DFT results

[DFT (LDA)] FeNiB2 (010) in P21/m, film thickness 6.0 Å: work function φ = 5.48 eV
[DFT-PBEsol] Ti2CN (010) in Cmmm, film thickness 10.6 Å: work function φ = 3.49 eV
[DFT-PBE] ordered W0.5Mo0.5Si2 (100) in Cmmm, film thickness 9.1 Å: work function φ = 4.27 eV
[DFT-r2SCAN] ordered Sc0.4In0.4Al0.2N (100) in C2/m, film thickness 4.6 Å: work function φ = 5.05 eV
[DFT (LDA)] In, (111) film, about 10 Å thick, with Pb for the outermost In: work function φ = 3.96 eV
[DFT-PBE] ordered NiGe0.5Si0.5 (010) in P21/m, film thickness 3.4 Å: work function φ = 4.53 eV
[r²SCAN+SOC] HfVB2 (100) in Pmn21, film thickness 9.2 Å: work function φ = 3.81 eV
[DFT (LDA)] D03 TaW3 (110), film thickness 6.7 Å: work function φ = 5.07 eV
[DFT (LDA)] Mo2ReS6 in Cm, sheet, 1 layer: work function φ = 4.52 eV
[DFT-PBE] CdO in Fm-3m, (001) surface, 11.8 Å film (remark: doubtful): work function φ = 4.89 eV
[DFT-PBEsol] WSiC2 (11-20) in R3m, film thickness 7.7 Å: work function φ = 4.70 eV
[DFT-PBEsol] B2 RuAl in Pm-3m, (110) surface, 8.5 Å film: work function φ = 4.77 eV
[DFT-PBEsol] Cr2GaC MAX phase (10-10) in P63/mmc, film thickness 12.3 Å: work function φ = 4.00 eV
[PW91] TiMg in Pm-3m, (110) surface, 7.1 Å film: work function φ = 4.16 eV
[DFT-PBE] Be3ZnO4, (010) film, about 10 Å thick (on the ordered crystal's own axes), with S for the outermost O: work function φ = 4.97 eV
[DFT-PBE] ordered Ta0.5Nb0.5WSi4 (010) in Cmm2, film thickness 4.0 Å: work function φ = 4.52 eV